DFT results

Compound	Symmetry	Method	Volume-normalised absorption cross-section of a small spherical particle in water over 400–700 nm [μm²/μm³]	Volume-normalised absorption cross-section of a small spherical particle in water over 700–1350 nm [μm²/μm³]
trigonal In2LaScZn2	P3m1, No. 156	r²SCAN	17	4.6
tetragonal BaGe2Mg2	P4/nmm, No. 129	r²SCAN	10	11
Nb2C	P-3m1	r²SCAN	12	4.5
Ba2AuGa7	P4mm	r²SCAN	14	5.6